Simulation summary

compound	symmetry	system	method	remark	result
InAl4PAs4	R3m	+2% biaxial strain in the (0001) plane	PET-OMat-S+D3(BJ) (machine-learned potential)	-	strain energy per atom 8.415 meV/atom; average in-plane stress (tensile positive) 2.821 GPa
B2 MnPd	-	-2% (110) biaxial strain	PET-OMat-S (machine-learned potential)	not the ground state	strain energy per atom 8.597 meV/atom; average in-plane stress (tensile positive) -4.722 GPa
BiSbIn2O6	Pmn21, No. 31	+2% strain along the [001] axis, no transverse cell relaxation	PET-OMat-S (machine-learned potential)	-	strain energy per atom 3.127 meV/atom; σ_uniaxial (tensile > 0) 3.440 GPa
Ca5VO6	C2/m	+2% uniaxial strain along [010]	MACE-MPA-0 (machine-learned potential)	not the ground state	strain energy per atom 2.986 meV/atom; σ_uniaxial (tensile > 0) 3.544 GPa
SrPbHf2O6	Imm2, No. 44	-1% axial strain in the [001] direction	DFT (PBEsol)	-	strain energy per atom 0.980 meV/atom; σ_uniaxial (tensile > 0) -2.298 GPa
cotunnite HfO2	Pnma, No. 62	+2.4% (001) biaxial strain	DFT (PBEsol)	-	strain energy per atom 14.32 meV/atom; average in-plane stress (tensile positive) 9.285 GPa
ZrMnCoGe	F-43m, No. 216	-1.5% (001) biaxial strain	DFT (PBEsol)	-	strain energy per atom 6.905 meV/atom; average in-plane stress (tensile positive) -5.607 GPa
ZrTiTa2Mo6	Amm2, No. 38	-1.5% biaxial (001) strain at constant perpendicular cell length	PET-OMat-S (machine-learned potential)	-	strain energy per atom 10.12 meV/atom; average in-plane stress (tensile positive) -6.647 GPa
WN2	Fd-3m, No. 227	+2.4% (001) biaxial strain	PET-OMAD-S (machine-learned potential)	-	strain energy per atom 7.726 meV/atom; average in-plane stress (tensile positive) 2.036 GPa
CaHOF	R3m, No. 160	+1.6% biaxial (0001) strain at constant perpendicular cell length	SevenNet-l3i5 (machine-learned potential)	-	strain energy per atom 2.868 meV/atom; average in-plane stress (tensile positive) 1.996 GPa
K2Na2MgZn3P4	Fmm2, No. 42	+2% axial strain in the [100] direction	MACE-MPA-0 (machine-learned potential)	-	strain energy per atom 1.663 meV/atom; σ_uniaxial (tensile > 0) 1.197 GPa
CdZnIn4O8	R3m	+1.6% biaxial strain in the (0001) plane, other dimensions held	DFT (PBEsol)	doubtful: two programs disagree under PBEsol	strain energy per atom 7.110 meV/atom